First-principles data

formula  symmetry  case  functional  remark  result
Hf3Co2Ga4  #174  -  HSE06  -  density of states within about 0.4 eV of the Fermi level 0.338 states/eV per atom; shear modulus (Hill average) 74.94 GPa; Young's modulus (Hill average) 192.9 GPa; elastic constant C11 242.2 GPa; elastic constant C12 85.62 GPa; elastic constant C13 127.6 GPa
NbAsO5  P4/n  (100) surface, 6.6 Å film  HSE06  -  calculated smallest direct gap 4.599 eV
FeCoHfSi2  #119  (100) face, 5.6 Å film  HISS  -  density of states within about 0.2 eV of the Fermi level 0.342 states/eV per atom
YTlSeTe  #187  (11-20) face, 4.2 Å film  mBEEF  -  electron affinity 3.17 eV
Y5AgZn2  #69  Ca incorporated on the Y sublattice (15-fold site), 1 in 20  HSE06  -  substitution energy 0.31 eV
Cd2HgSSe2  #156  (11-20) face, 4.3 Å film  HISS  -  electron affinity 3.65 eV
ScPd5Te  #123  P incorporated on the Te sublattice, 1 in 4  r2SCAN+SOC  -  density of states within about 0.4 eV of the Fermi level 0.332 states/eV per atom
ordered BaCu2Sn0.5Ge1.5  #115  neutral Ge-site vacancy (4-fold site), 30-atom cell, from the pure elements  HSE06  doubtful: it includes the strain energy of another functional's geometry  formation energy 0.74 eV
Ni5PdSi3  #38  -  r2SCAN  -  formation energy -0.50 eV per atom
NbMnCoGa  #216  (110) face, 4.2 Å film  r2SCAN  -  density of states within about 0.2 eV of the Fermi level 0.577 states/eV per atom; spin polarisation near the Fermi level 12.30 %; largest spin moment on one atom 3.334 μB
Cr2Se3  #163  Co incorporated on the Cr sublattice (site 2 of 3), 1 in 16  HISS  doubtful: the result may owe much to the strain of another method's geometry  net spin moment of the cell 45 μB
CoNiCu6  #156  (11-20) face, 6.2 Å film  r2SCAN+rVV10  doubtful: it includes the strain energy of another functional's geometry  surface energy 2.27 J/m²
Ta4GaTe3SeS4  #160  -  r2SCAN  -  density 7.396 g/cm³; mean distance to the nearest neighbour 2.446 Å; lattice constant a 7.624 Å; lattice constant c 18.51 Å; mean distance from Te to its nearest neighbour 2.563 Å; mean distance from Se to its nearest neighbour 2.403 Å
Y2AgSn  #123  Pt incorporated on the Ag sublattice, 25% Pt  HSE06  -  density of states within about 0.4 eV of the Fermi level 0.515 states/eV per atom
Pb4CdS5  #71  -  HSE06  -  formation energy -0.55 eV per atom
Ca3RhIn3Ge2  #189  (10-10) face, 12.7 Å film  HSE06  -  calculated band gap 0.00 eV
Ga7As2Sb5  #119  Sn incorporated on the Sb sublattice (site 3 of 3), 1 in 10  optB88-vdW  doubtful: it includes the strain energy of another functional's geometry  substitution energy 0.62 eV
NaTaOCl4  #12  two-dimensional crystal, 2 layers  optB88-vdW  doubtful: the cells may differ in a second way, such as a distortion that only some of them made, so their differences needn't come from the stated change  ionization potential 7.87 eV
Ca4ZnCdSi2  P4/mmm  -  PBEsol  -  energy of mixing from Ca2ZnSi and Ca2CdSi in the Fm-3m structure 0.954 meV/atom
RuH  Fm-3m  (110) surface, 11.2 Å film  LDA  -  work function 4.69 eV
Hf3Rh2In3  P31m  neutral Rh-on-Hf antisite, 48-atom cell  PBEsol  -  density of states within about 0.4 eV of the Fermi level 0.476 states/eV per atom
Rb2SnSb2  #72  neutral Sn-site vacancy, 30-atom cell  AM05  -  calculated widest gap near the Fermi level 0.385 eV; calculated gap between filled and empty levels 0.385 eV
IrNiSe4  #12  two-dimensional crystal, 3 layers  r2SCAN+D3(BJ)  -  density of states within about 0.2 eV of the Fermi level 0.513 states/eV per atom
LaNi6Si4  P-6m2  -  optB88-vdW  -  density of states within about 0.4 eV of the Fermi level 0.570 states/eV per atom
HfTaGaC  #164  (11-20) face, 7.9 Å film  r2SCAN  -  density of states within about 0.2 eV of the Fermi level 0.491 states/eV per atom
Sr2Au4ZnGe3  #115  neutral Au-site vacancy (site 2 of 3), 30-atom cell  r2SCAN+D3(BJ)-ATM  -  density of states within about 0.4 eV of the Fermi level 0.405 states/eV per atom
TiSiC2  #156  Ga incorporated on the Si sublattice, 1 in 9  PBEsol  doubtful: it relaxed to a cell whose proportions differ from the given one's by over 8%  calculated widest gap near the Fermi level 0.746 eV; calculated gap between filled and empty levels 0.000 eV
berndtite (SnS2)  #164  As incorporated on the S sublattice, 1 in 18  SevenNet-0+D3(BJ) (machine-learned potential)  -  substitution energy 1.14 eV
Ta2WN3  #187  (11-20) face, 8.7 Å film  HSE06  -  calculated band gap 0.00 eV
Sc4PdZnGa2  #166  (11-20) face, 9.3 Å film  PBEsol  -  work function 3.71 eV
ScZr4Zn5  #123  neutral Zn-site vacancy (site 3 of 3), 40-atom cell  r2SCAN+SOC  -  density of states within about 0.4 eV of the Fermi level 0.677 states/eV per atom
FePd2Ni7  P2/m  Cu substituting for Pd, 1 in 6  PBEsol  -  substitution energy -0.14 eV